Ga atom dissolved interstitially in amorphous Al3O3N, q = +1 e, averaged over the simulation cells by PBEsol on r²SCAN geometries (remark: not checked against measurements; a learned potential made the glass; a lower path may be missing) → effective migration barrier over 10 Å, measured from the lowest site 2.77 eV
single W interstitial in borosilicate glass containing four B per 15 Si atoms, q = 0 e, averaged over the simulation cells by PBEsol on r²SCAN geometries (remark: not checked against measurements; the glass is a bond-switching model; a saddle is unconfirmed) → effective migration barrier over 10 Å, measured from the lowest site 3.58 eV
a-SiO2 (1 OH : 6 Si) with a single Ag interstitial, q = +1 e, averaged over the simulation cells by PBEsol on r²SCAN geometries (remark: not checked against measurements; the glass is a bond-switching model) → effective migration barrier over 10 Å, measured from the lowest site 0.57 eV
an extra Cu atom in silicon-rich hydrogenated amorphous silicon nitride (SiN:H) with 13% H, charge +1, mean over cells by DD-PBE0 on r²SCAN geometries (remark: not checked against measurements; the glass is a bond-switching model; a lower path may be missing) → effective migration barrier over 10 Å, measured from the lowest site 1.67 eV
an extra Mo atom in silicon-rich hydrogenated amorphous silicon nitride (SiN:H) with 13% H, charge 0, mean over cells by DFT-r2SCAN (remark: not checked against measurements; the glass is a bond-switching model; a lower path may be missing) → effective migration barrier over 10 Å, measured from the lowest site 3.50 eV
an extra Ag atom in amorphous Al3O3N, charge 0, mean over cells by DFT-r2SCAN (remark: not checked against measurements; a learned potential made the glass) → effective migration barrier over 10 Å, measured from the lowest site 2.30 eV
isolated Ag atom dissolved interstitially in a-C:H (H atomic fraction 36%), q = +1 e, averaged over the simulation cells by r²SCAN+rVV10 on r²SCAN geometries (remark: not checked against measurements; the glass is a bond-switching model) → effective migration barrier over 10 Å, measured from the lowest site 1.41 eV
extra iridium atom in porous organosilicate glass (SiCOH) with a 2:3 methyl-to-Si ratio, q = +1 e, averaged over the simulation cells by DD-PBE0 on r²SCAN geometries (remark: not checked against measurements; the glass is a bond-switching model; a lower path may be missing; a saddle is unconfirmed) → effective migration barrier over 10 Å, measured from the lowest site 3.82 eV